DFT results

intermetallic VCr (Fd-3m), (1 1 1) surface plane, t_film = 6.6 Å / PBEsol / γ_surf 3.61 J m-2
intermetallic TaPt (P4/mmm), (1 0 1) surface plane, t_film = 4.6 Å / PBEsol / γ_surf 2.35 J m-2
barium iron phosphide (BaFeP) (P4/nmm), (1 0 1) surface plane, t_film = 10.6 Å / PBEsol / γ_surf 1.00 J m-2
MgHg2SeTe2 (Cm), (0 1 0) surface plane, t_film = 6.8 Å / PBEsol+D3 (remark: doubtful: it includes the strain energy of another functional's geometry) / γ_surf 0.43 J m-2
FeCoPt2 (I4/mmm), (100) surface, 3.8 Å film / r2SCAN (remark: doubtful: it includes the strain energy of another functional's geometry) / γ_surf 2.30 J m-2
monoclinic wolframite-type copper tungstate, (0 1 0) surface plane, t_film = 5.5 Å / HSEsol (remark: not the ground state; doubtful: it includes the strain energy of another functional's geometry) / γ_surf 0.38 J m-2
intermetallic Pt6AuCu5 (Immm), (0 1 0) surface plane, t_film = 10.9 Å / GAM (remark: doubtful: it includes the strain energy of another functional's geometry) / γ_surf 1.62 J m-2
intermetallic Ca2AgIn (Fm-3m), (1 1 0) surface plane, t_film = 10.5 Å / LDA (remark: doubtful: it includes the strain energy of another functional's geometry) / γ_surf 0.75 J m-2
PbN3Br (Pnma), (010) surface, 8.4 Å film / PBEsol / γ_surf 0.15 J m-2
intermetallic La3Bi7 (Cmmm), (1 0 0) surface plane, t_film = 9.7 Å / PET-MAD-S 1.6 (machine-learned potential) / γ_surf 0.39 J m-2
Cd2SeTe (I-42d), (110) surface, 8.9 Å film / r2SCAN+D3(BJ) (remark: doubtful: it includes the strain energy of another functional's geometry) / γ_surf 0.41 J m-2
titanium niobium carbide (TiNb2C2) (C2/c), (1 1 0) surface plane, t_film = 17.8 Å / PBEsol / γ_surf 3.42 J m-2
magnesium gallium arsenide (MgGaAs) (C2), (0 0 1) surface plane, t_film = 22.5 Å / HISS+SOC (remark: doubtful: it includes the strain energy of another functional's geometry) / γ_surf 0.33 J m-2
Co2TlSe2 (I4/mmm), (101) surface, 3.6 Å film / HSE06 (remark: doubtful: it includes the strain energy of another functional's geometry) / γ_surf 0.37 J m-2
intermetallic Ta5Ni8 (R-3m), (10-11) surface plane, t_film = 4.1 Å / vdW-DF3-opt2 (remark: doubtful: it includes the strain energy of another functional's geometry) / γ_surf 2.67 J m-2
intermetallic Ru3NiAl6 (Amm2), (0 1 0) surface plane, t_film = 6.5 Å / HSE06 (remark: doubtful: it includes the strain energy of another functional's geometry) / γ_surf 2.01 J m-2
hafnium tantalum niobium carbide (Hf3TaNb2C6) (C2/m), (0 1 0) surface plane, t_film = 9.6 Å / PBEsol / γ_surf 3.65 J m-2
dimolybdenum carbide (R-3m), (11-20) surface plane, t_film = 8.9 Å / r2SCAN+SOC / γ_surf 3.34 J m-2
Zr2N2O (I4/mmm), (1 0 1) surface plane, t_film = 11.3 Å / r2SCAN+D3(BJ)-ATM+SOC (remark: doubtful: it includes the strain energy of another functional's geometry) / γ_surf 1.16 J m-2
lanthanum scandium oxide (La3ScO6) (Amm2), (0 1 0) surface plane, t_film = 9.3 Å / HSE06 / γ_surf 1.44 J m-2
Ti6C2O (P42/mnm), (001) surface, 18.3 Å film / HSEsol (remark: doubtful: it includes the strain energy of another functional's geometry) / γ_surf 3.55 J m-2
Ga2AlB2As5 (Cm), (0 1 0) surface plane, t_film = 7.4 Å / LDA (remark: doubtful: it includes the strain energy of another functional's geometry) / γ_surf 0.87 J m-2
intermetallic TiW3 (Immm), (0 1 0) surface plane, t_film = 8.9 Å / r2SCAN+SOC / γ_surf 3.12 J m-2
intermetallic PtAg (R-3m), (10-11) surface plane, t_film = 7.2 Å / MS-PBEl (remark: doubtful: it includes the strain energy of another functional's geometry) / γ_surf 1.38 J m-2
ordered InP0.8As0.2 (I-4), (1 0 0) surface plane, t_film = 14.0 Å / r2SCAN / γ_surf 0.95 J m-2
intermetallic Ti4PtZn (P4/mmm), (1 0 1) surface plane, t_film = 8.9 Å / PBEsol / γ_surf 2.22 J m-2
hafnium titanium silicide (HfTiSi) (P4/nmm), (1 0 1) surface plane, t_film = 9.9 Å / WC (remark: doubtful: it includes the strain energy of another functional's geometry) / γ_surf 2.74 J m-2
titanium niobium silicide (TiNbSi4) (C2/m), (1 0 0) surface plane, t_film = 6.8 Å / HSE12s (remark: doubtful: it includes the strain energy of another functional's geometry) / γ_surf 1.70 J m-2
SrCu2SiS4 (I-42m), (1 0 0) surface plane, t_film = 12.3 Å / r2SCAN+SOC (remark: doubtful: it includes the strain energy of another functional's geometry) / γ_surf 0.43 J m-2
gold zinc germanide (Au4ZnGe) (Fddd), (1 0 0) surface plane, t_film = 9.4 Å / PBEsol / γ_surf 0.61 J m-2
ScTlGeBr6 (P312), (11-20) surface plane, t_film = 7.0 Å / HISS+SOC (remark: doubtful: it includes the strain energy of another functional's geometry) / γ_surf 0.09 J m-2
RuCo2CuAl4 (I4/mmm), (100) surface, 7.9 Å film / r2SCAN / γ_surf 2.09 J m-2